DFT results

the asymmetric ($\bar{5}$ $\bar{3}$ 4)/($\bar{3}$ 2 1) boundary between θ-CuAl$_{2}$ grains misoriented by 31° with carbon in interstitial boundary sites (site ranked 3 of 95 by stability with a machine-learned interatomic potential (1 = most stable), 0.91 solute atoms/nm²) was studied in r2SCAN meta-GGA (remark: not checked against measurements), where its segregation energy relative to the most stable site in bulk CuAl$_{2}$ (negative if bound) equals -0.39 eV.